DFT results

Crystal	Space group	Functional	Remark	Formation energy [eV atom⁻¹]
Ga2ScAlO6	R3	r²SCAN	doubtful: it includes the strain energy of another functional's geometry	-2.8